- amorphous indium gallium zinc oxide with an atomic ratio of In:Ga:Zn = 3:1:2, O atom (bonded to 1 In, 1 Ga and 1 Zn; 2.95 Å from the defect) at an O vacancy (charge 0; the missing O was bonded to 3 In and 1 Ga; nearest metals In at 1.5 Å, Ga at 1.8 Å, In at 2.3 Å, In at 2.4 Å and Zn at 3.0 Å): LAK on r2SCAN geometries (remark: such values missed their lab check; a learned potential made the glass; it may ionize in a larger cell) ¹⁷O QCC (C_Q) 5.56 MHz